| formula | symmetry | system | functional | remark | net spin magnetisation per cell [μB] | max. atomic spin moment m_s [μB] |
|---|---|---|---|---|---|---|
| wolframite indium orthotantalate | P2/c | mercury-for-indium substitution, 1 in 8 | GGA-PBEsol | - | 1 | 0.213 |
| silver tetracyanoborate (AgBC₄N₄) | P4̄3m | chromium-for-boron substitution, 1 in 4 | MS0 | - | 3 | 2.737 |
| Sr₂ZrMnO₆ | Fm3̄m | fluorine-for-oxygen substitution, 1 in 24 | GGA-PBEsol | not the ground state | 11 | 2.325 |
| RbCdIrCl6 | P312 | neutral Cl vacancy, 27-atom cell | r²SCAN | - | 1 | 0.625 |
| Na₂LiIrCl₆ | R3 | neutral missing iridium atom, 40-atom cell | r²SCAN | - | 3 | 0.477 |
| delafossite YCuO₂ | R3̄m | manganese-for-copper substitution, 1 in 7 | WC | - | 4 | 3.960 |
| Ti₂Fe₃As₂ | R3m | yttrium-for-titanium substitution (13-fold site), 25% Y | vdW-DF2 | doubtful: the moment doesn't fit the electron count, so bands are partly filled on this k-mesh | 3.737 | 1.986 |
| Na₂YScSe₄ | P2/m | neutral missing scandium atom, 32-atom cell | r²SCAN | doubtful: the moment doesn't fit the electron count, so bands are partly filled on this k-mesh | 2 | 0.241 |